Computed values

triclinic RbPd(SO₄)₂ [P1̄]; r2SCAN meta-GGA; mean spins with what they induce (Pd): 1 μB
tetragonal V₂Co₉Zn [P4/mmm]; r2SCAN meta-GGA; quadrupole coupling size (Zn): 2.01 MHz; highest NQR line (Zn): 0.602 MHz
cubic ScAuZnGa [F4̄3m]; r2SCAN meta-GGA; mean Bader basin volume (Sc): 10.8 Å³; mean Bader basin volume (Au): 24.2 Å³; mean Bader basin volume (Zn): 14.2 Å³; mean Bader basin volume (Ga): 18.8 Å³
monoclinic Sr₂CoReO₆ [P2₁/c]; r2SCAN+U; electron effective mass: 2.50 m_e
rhombohedral Y₄Cu₂AgAl [R3̄m]; r2SCAN meta-GGA; nearest neighbours (Y–Cu): 2.99 Å; nearest neighbours (Y–Ag): 3.06 Å; nearest neighbours (Y–Al): 3.08 Å
orthorhombic PtAu [Cmmm]; r2SCAN meta-GGA; colour CIELAB (L*): 85; colour CIELAB (a*): 0.00; colour CIELAB (b*): 7; colour CIELAB (C*): 7
hexagonal LaZnGe [P6̄m2]; r2SCAN meta-GGA; electrons per atom (filled shells, La 5d): 2.3; band centre from the Fermi level (filled shells, La 5d): -1.91 eV; electrons per atom (filled shells, La 4f): 0.1; band centre from the Fermi level (filled shells, La 4f): -1.72 eV; electrons per atom (filled shells, Zn 3d): 9.9; band centre from the Fermi level (filled shells, Zn 3d): -7.47 eV
tetragonal TaGaAl₂ [I4/mmm]; r2SCAN meta-GGA; states at the Fermi level: 0.13 per eV per atom
ScHf2CuAu2Zn3 [Amm2]; r2SCAN meta-GGA; mean Bader charge (Sc): 1.64 e; mean Bader charge (Hf): 1.73 e; mean Bader charge (Cu): -0.80 e; mean Bader charge (Au): -1.87 e; mean Bader charge (Zn): -0.18 e
triclinic barium disulfate [P1̄]; r2SCAN meta-GGA; electron effective mass: 0.67 m_e
monoclinic Cu₂HgI₃Br [Cm]; r2SCAN+rVV10; electrons per atom (filled shells, Cu 3d): 9.9; band centre from the valence band top (filled shells, Cu 3d): -1.34 eV; electrons per atom (filled shells, Hg 5d): 10; band centre from the valence band top (filled shells, Hg 5d): -7.28 eV; electrons per atom (filled shells, I 5p): 5.4; band centre from the valence band top (filled shells, I 5p): -3.23 eV
rhombohedral La₃ScAl₈ [R3m]; r2SCAN meta-GGA; unscreened plasma energy of free electrons: 2.85 eV; least unscreened plasma energy over polarisations: 2.71 eV; lowest plasmon: 13.43 eV; plasmonic quality −ε1/ε2 at 633 nm: 0.07; sunlight absorbed by an opaque piece: 37 %; daylight through a 10 nm film: 16 %